DFT results

Calculations on the band of the bend of NH bonded to two Si (mixed with the antisymmetric Si-N stretch of NH bonded to two Si; 5 modes per cell) at the reacting site after the step N-H* + HfCl4 → N-HfCl3* + HCl on β-Si3N4(10-10) with 4.5 NH2 and 4.5 NH per nm² (1.3 nm² cell) with DFT-PBEsol (remark: not checked against measurements; the product may have lower forms; rough, from few k-points) yield an absolute IR intensity A per cell (E ∥ surface, both directions summed) of 1300 km/mol.